With r2SCAN+SOC, we obtain for a (10-10) slab of WMoC [P-3m1, no. 164] (10.5 Å thick) an electron work function of 3.8 eV. With r2SCAN meta-GGA, we obtain for NaP3O8 [C2/m, no. 12] an average volume per atom of 11 Å3/atom. Calculations on a neutral niobium-site vacancy (VNb) in Nb2Fe [I4/mmm, no. 139] (27-atom cell, Nb-rich growth conditions) with MACE-MPA-0 (machine-learned potential) yield a formation energy of 2.4 eV. Calculations on the (111) surface of La6NiSn2 [Fm-3m] (5.9 Å film) with DFT (PBEsol) yield an electron work function of 2.8 eV.